Calculated properties

ordered Hf0.5Zr0.5O2 (space group Pc), Ti–H complex (Ti_{Hf}–H_{i}), polar orthorhombic phase, Hf and Zr in alternate (001) planes, charge -2, spin 1/2, about C1 symmetry, nucleus: O with 2 Zr at 2.10 to 2.22 Å, 1 Ti at 2.14 Å and 1 Hf at 2.25 Å, 2.14 Å from the atom with the most spin by r2SCAN on HSE06 geometries (remark: in a test radical the isotropic part was over 25% off the all-electron value) -> ¹⁷O A_iso 1.66 MHz, anisotropic part b of the ¹⁷O hyperfine interaction (A∥ = a_iso + 2b) -1.25 MHz
c-elemental silicon, Au–Mn complex (Au_{Si}–Mn_{i}), total spin moment of 4 μB in the 0 charge state and 5 μB in the -1 charge state by DD-r2SCAN (remark: such barriers missed their lab check, and real ones can be far lower) -> ΔE_b for electron capture, q = 0 (classical, from potential energy curves along the configuration coordinate) 0.21 eV, Marcus activation energy for electron capture by the defect in charge state 0 0.17 eV, E_b (Marcus), hole capture, q = -1 1.56 eV
hydroxyl-covered wurtzite-type ZnO(0001) bearing 5.6 bridge-bonded OH groups per square nanometer, surface O atom (bonded to H and Zn, and to In of the adsorbate; 0.6 Å above the adsorbate-free surface's top heavy atom) beside the adsorbed product of the step O-In(NMe2)2* + H2O → O-In(NMe2)(OH)* + HNMe2 (earlier: In(NMe2)3 monomer binds at O-H and loses NMe2 as HNMe2), adsorbed at a surface density of 0.92 × 10¹⁴ per cm² by HSE06 ΔSCF on r2SCAN+rVV10 geometries (remark: its lab check passed, but had no case like this; the slab has an unscreened polarization field; the slab's own field lowers the top's lines by roughly 0.2 eV against the substrate's; the product may have lower forms) -> O 1s core-level binding energy (CLBE, from the surface's pre-adsorption vacuum level, aligned to one measured peak) 534.86 eV, O 1s binding energy shift relative to the substrate peak 1.74 eV
transition state for the gas-phase protolysis reaction SiHCl3 + CH3SH → SiCl3SCH3 + H2, on the S = 0 spin surface by ωB97X-D3(BJ) -> absolute frequency of the imaginary mode 1388 cm⁻¹, length of the extra silicon-hydrogen bond connecting the two reaction partners 1.95 Å, Si–H Mayer BO (additional inter-reactant bond) 0.14, Σq_Hirshfeld (atoms of reactant 1) -0.23 e
the reaction Ir(cod)(Cp)* → Ir(cyclo[CCH2CH2CHCHCH2CH2CH])(Cp)* + H* on Ir(211), cod: 1,5-cyclooctadiene by optB88-vdW//rev-vdW-DF2 (remark: the same calculation in rev-vdW-DF2 missed its lab check; an adsorbate's ring lies on the surface, and has nearly left its metal; the barrier may be far too high, as the path may not begin at the reactant's lowest pose) -> E_TS − E_IS, with the adsorbed reactant as initial state 1.13 eV
hexagonal lanthanum sesquioxide, Fe on the La site (FeLa), spin magnetic moments of 6 and 7 μB in charge states +3 and +2, respectively, metastable in charge state +3 by HSE06 hybrid DFT (remark: the same atoms are lower as another defect; may be a broken-symmetry spin state; such values missed their lab check) -> effective phonon frequency ħΩ for charge state +3 in the +3/+2 configuration coordinate diagram 22 meV, Franck–Condon shift d_FC in charge state +2, from the geometry of charge state +3 1.09 eV, dimensionless Huang–Rhys coupling constant S for the defect relaxing in charge state +2 from its charge +3 geometry 37, effective phonon frequency ħΩ for charge state +2 in the +3/+2 configuration coordinate diagram 25 meV, emission FWHM at 0 K for electron capture in charge state +3 0.46 eV
amorphous InGaZnO4 quenched at 3 K/ps, O atom (neighbours Zn at 2.02 Å (which has 4 O), In at 2.07 Å (6 O), Zn at 2.10 Å (5 O), In at 2.12 Å (5 O)), pristine, quenched model 6, 1 eV broadening, energies calibrated against the measured ZnO peak by r2SCAN with a full core hole (remark: such values missed their lab check; a learned potential made the glass) -> O K-edge XANES peak energy (peak 5 of 5) 544.3 eV
theta-aluminum(III) oxide, vacancy–H complex (Va_{Al}–H_{i}), charge +1, spin 3/2, on the Al site with 4 O at a mean 1.77 Å, about Cs symmetry, nucleus: Al with 6 O at 1.84 to 1.96 Å, part of the defect, 3.49 Å from the atom with the most spin by r2SCAN on HSE06 geometries -> ²⁷Al quadrupolar coupling constant -6.57 MHz, N↑ − N↓ in the atom's Voronoi cell -0.017 electrons
sublimation Zn4(C5H9O2)4(Et)4(s) → Zn4(C5H9O2)4(Et)4(g) (C5H9O2 has SMILES [O-]CC1CCCO1), molecular crystal, SG I41/a, 2 f.u./primitive cell by rev-vdW-DF2 (remark: this method missed its lab check on differences between like compounds) -> zero-point energy contribution to the sublimation enthalpy -1.4 kJ/mol
TaAs (tantalum monoarsenide) (space group I4_1md), freestanding (001) thin film (t = 0.59 nm), non-symmetric slab, 4 layers of atoms, tantalum-terminated upper face decorated with ordered oxygen adatoms (8.4 nm⁻²), at 300 K, current parallel to the less resistive <100> axis in the film plane by RPBE on rescaled r2SCAN geometries (remark: not checked against measurements) -> ballistic conductance normalised to width 4.13 G₀/nm, G_ballistic/A 0.541 ×10¹⁵ S/m², bulk-normalized ballistic conductance per area 13.4, conductivity ratio σ/σ_bulk assuming equal, constant relaxation times 14.6, ballistic conductance normalised by that of the bare film for the same transport direction 1.24
a-In-Zn-O (cation ratio In:Zn = 5:1), Zn atom (bonded to 5 O; 3.15 Å from the defect) at an O vacancy (charge 0; the missing O was bonded to 2 In and 1 Zn; nearest metals In at 1.2 Å, In at 2.1 Å, Zn at 2.2 Å, Zn at 3.1 Å and In at 3.4 Å) by LAK on r2SCAN geometries (remark: such values missed their lab check; a learned potential made the glass; the sign means little, as η is near 1) -> ⁶⁷Zn quadrupolar coupling constant C_Q -9.1 MHz
the aqueous cleavage of the Si-Si bond of SiH2(NH2)-SiH3 (a cluster model of silicon-rich nitride) by F⁻, 3 further explicit waters, etchant at 1 mol/L, an alternative to the lowest path found, associative path by DLPNO-CCSD(T)/CBS//B3LYP-D4 plus ωB97M-V/SMD solvation (remark: this method missed its lab check; rough, as a constrained structure stands in for a saddle) -> Gibbs free energy barrier at 25 °C (largest rise from the reactants or any preceding minimum) 79.4 kJ/mol
a-In-Ga-O (cation ratio In:Ga = 1:2), Ga atom (neighbours O at 1.93, 1.96, 2.04 and 2.08 Å; H at 1.57 Å; nearest metal Ga at 2.98 Å; 1.57 Å from the defect) at an O vacancy holding two H (charge +2; as one H on metal and a hydroxyl; the missing O was bonded to 3 Ga; nearest metals Ga at 1.8 Å, Ga at 2.3 Å, Ga at 2.7 Å, Ga at 3.0 Å and Ga at 3.0 Å) by HSE06 ΔSCF on r2SCAN geometries (remark: not checked against measurements; a learned potential made the glass; without the cell's charged background, about 0.2 eV higher per unit of positive charge) -> ΔE_B(Ga 2p) with respect to the pristine-film Ga average 0.33 eV
O-substituted AlAs (F-43m, As-site dopant fraction 6.25%, dopant concentration 1.4×10²¹ cm⁻³), regular array of uncharged dopant atoms, r2SCAN-optimized cell of the undoped host, site point group 3m, spin-orbit effects omitted by r2SCAN meta-GGA (remark: not checked against measurements) -> doping-induced shift of the lowest sublevel of the split E_c (minority spin, ↓) -0.661 eV, spectral weight of the lowest minority-spin CBM-derived level 10 %, ΔE on doping, 2nd-lowest split CBM level (minority spin) 0.029 eV, spectral weight of the next-to-lowest minority-spin level formed by the splitting of the bottom of the conduction band 64 %, minority-spin shift of the third-lowest conduction-band-edge sublevel upon doping 0.417 eV, percentage spectral weight of the third-lowest split CBM level, minority-spin channel 21 %
wurtzite gallium mononitride, Fe–Mg complex (FeGa–MgGa), charge -1, Cs symmetry, local vibrational mode: the highest of 3, in a phonon gap by RPBE at r2SCAN's lattice (remark: its lab check passed, but had no case like this) -> harmonic frequency ω 367 cm⁻¹
H in place of one Ti atom 4.2 Å below the TiN(100) surface, H sits at the side of the vacancy, whose formation is included by BEEF-vdW on rescaled rev-vdW-DF2 geometries (remark: the same calculation in rev-vdW-DF2 missed its lab check on pure metals; run without spin, though it may be magnetic) -> substitution energy E_sub, H on Ti site, μ_H = ½ μ(H2, gas), μ_Ti = μ(bulk Ti) 3.60 eV